Formula  Symmetry  Case  Functional  Result
delta-HfN  -  (100) facet, slab: large  the study of adsorption in BEEF-vdW (on RPBE's structures)  spread of the adsorption energy of H over BEEF-vdW's ensemble 0.18 eV; spread of the adsorption energy of N over BEEF-vdW's ensemble 0.46 eV; spread of the adsorption energy of H less that of N over BEEF-vdW's ensemble 0.30 eV
ScZrN2  P4/mmm  (110) facet  the study of adsorption in BEEF-vdW (on RPBE's structures)  spread of the adsorption energy of H over BEEF-vdW's ensemble 0.22 eV; spread of the adsorption energy of OH over BEEF-vdW's ensemble 0.31 eV; spread of the adsorption energy of H less that of OH over BEEF-vdW's ensemble 0.12 eV